When GaFe4WV2 [Pmmm, no. 47] is calculated with DFT-r2SCAN (remark: doubtful: the cell and its end members may not have kept one structure), the V3Fe4Ga–W3Fe4Ga mixing energy (Pmmm endmembers as reference) is -4.140 meV per atom.
When GaFe4W2V [Pmmm, no. 47] is calculated with DFT-PBEsol, the V3Fe4Ga–W3Fe4Ga mixing energy (Pmmm endmembers as reference) is 23.82 meV per atom, the Poisson's ratio (Voigt–Reuss–Hill average) is 0.363, the longitudinal sound speed in the polycrystalline material is 5.409 km/s, the shear sound speed (polycrystalline) is 2.507 km/s and the Debye temperature ΘD from the average sound velocity is 363.9 K.